Simulation summary

| Compound | Space group | System | Theory | Remark | Electron affinity (EA) [eV] |
|---|---|---|---|---|---|
| rhombohedral SnZnSe2 | R3m, rhombohedral | nanosheet, 2 ML | r2SCAN+D3(BJ) | doubtful | 5.81 |
| β-trigermanium tetranitride | - | (0001) face, 6.2 Å thin film | HSE06+D3(BJ) | - | 4.84 |